First-principles data

C13H11Br2NO [P-1]
functional: r2SCAN+rVV10
shortest H–O bond length: 0.98 Å
shortest C–H bond length: 1.08 Å
shortest C–C bond length: 1.35 Å
shortest C–N bond length: 1.35 Å
shortest C–Br bond length: 1.89 Å
shortest H–Br bond length: 2.28 Å

FeNiP [P-62m]
functional: DFT (r2SCAN)
shortest Fe–P bond length: 2.19 Å
shortest Ni–P bond length: 2.34 Å

ScMg2Cu9 [R-3m, #166]
functional: DFT (r2SCAN)
shortest Cu–Cu bond length: 2.43 Å
shortest Sc–Cu bond length: 2.82 Å
shortest Mg–Cu bond length: 2.84 Å

HfAu2Zn3 [P6/mmm]
functional: DFT (r2SCAN)
shortest Zn–Zn bond length: 2.55 Å
shortest Au–Zn bond length: 2.66 Å
shortest Hf–Au bond length: 2.94 Å

Ni7Pd3 [C2/m]
functional: DFT (r2SCAN)
shortest Ni–Pd bond length: 2.52 Å
shortest Ni–Ni bond length: 2.53 Å

LaCoC [P21/c, #14]
functional: DFT (r2SCAN)
shortest Co–C bond length: 1.88 Å
shortest La–Co bond length: 2.79 Å

TlBa2Cr2F11 [I4/mmm, #139]
functional: r2SCAN+U
shortest Cr–F bond length: 1.89 Å
shortest Ba–F bond length: 2.77 Å
shortest Tl–F bond length: 3.04 Å

C12H15IO6 [P21]
functional: r2SCAN+rVV10
shortest H–O bond length: 0.97 Å
shortest C–H bond length: 1.08 Å
shortest C–O bond length: 1.37 Å
shortest C–C bond length: 1.39 Å
shortest C–I bond length: 2.09 Å

Mg2MnN2 [C2/m, #12]
functional: DFT (r2SCAN)
shortest Mn–N bond length: 1.93 Å
shortest Mg–N bond length: 2.06 Å

Hf3NiSi3 [C2/m, #12]
functional: DFT (r2SCAN)
shortest Ni–Si bond length: 2.25 Å
shortest Si–Si bond length: 2.40 Å
shortest Hf–Si bond length: 2.67 Å

Rh2PdCu9 [P4/mmm]
functional: DFT (r2SCAN)
shortest Cu–Cu bond length: 2.57 Å
shortest Pd–Cu bond length: 2.58 Å
shortest Rh–Cu bond length: 2.58 Å

YPt2Al3 [P6/mmm, #191]
functional: DFT (r2SCAN)
shortest Pt–Al bond length: 2.56 Å
shortest Y–Pt bond length: 2.99 Å